FePd2Pt in Pmmm, +1.6% uniaxial strain along [010] by SevenNet-l3i5 (machine-learned potential) => energy relative to the unstrained cell 1.935 meV/atom, uniaxial stress, positive in tension 2.669 GPa
vacancy-ordered double perovskite cesium hexachlorostannate(IV), uniaxial [001] strain of +1.6% by DFT (LDA) => energy relative to the unstrained cell 0.419 meV/atom, uniaxial stress, positive in tension 0.303 GPa
RuNiSi2 in P21, +1.6% uniaxial strain along [001] by MACE-MPA-0+D3(BJ) (machine-learned potential) => energy relative to the unstrained cell 2.010 meV/atom, uniaxial stress, positive in tension 3.375 GPa
TaVO5 in P21/m, -2% biaxial strain in the (100) plane by PET-OMAD-S (machine-learned potential) => energy relative to the unstrained cell 12.70 meV/atom, mean in-plane stress, positive in tension -7.830 GPa
orthorhombic BaSrZrTiO6 in Pmm2, ε_biax = +4.5% in the (001) plane by DFT-PBEsol => energy relative to the unstrained cell 48.36 meV/atom, mean in-plane stress, positive in tension 11.79 GPa
CdAuP3 in C2/m, -3% biaxial strain in the (010) plane, other dimensions held by SevenNet-0 (machine-learned potential) => energy relative to the unstrained cell 15.82 meV/atom, mean in-plane stress, positive in tension -4.575 GPa
SbI3Cl8 in P-1, +0.5% uniaxial strain along [100] by MACE-MPA-0+D3(BJ) (machine-learned potential) => energy relative to the unstrained cell 0.035 meV/atom, uniaxial stress, positive in tension 0.071 GPa
trigonal SnSi11 in P3m1, ε_biax = -2.25% in the (0001) plane by PET-OMat-S (machine-learned potential) => energy relative to the unstrained cell 12.82 meV/atom, mean in-plane stress, positive in tension -4.462 GPa